Calculated properties

| Crystal | Case | Functional | Remark | Result |
|---|---|---|---|---|
| an O vacancy near the interface of amorphous Al2O3 on monolayer MoS2 | 1.5 Å into the amorphous Al2O3 from interface 1, at a site bonded to 3 Al | HISS | one site in one model; one charge is only metastable; a charge may be bound only by the small cell; the same calculation in HSE06 missed its lab check | trap energy above the valence band of 1L MoS2, +1/0 transition 2.48 eV |
| S_O near the interface of monolayer MoS2 capped with amorphous HfO2 | 6.0 Å into the amorphous HfO2 from interface 1, at a site bonded to 3 Hf | TASK | one site in one model; the same calculation in HSE06 missed its lab check | trap energy above the valence band of 1L MoS2, +2/0 transition 0.72 eV |
| O vacancy near the interface of a-SiO2 on ML MoS2 | 4.1 Å into the amorphous SiO2 from interface 1, at a site bonded to 2 Si | TASK | one site in one model; a metastable level in HSE06; includes a wider rearrangement of the stack; the same calculation in HSE06 missed its lab check | trap energy above the valence band of 1L MoS2, +2/+1 transition 0.17 eV |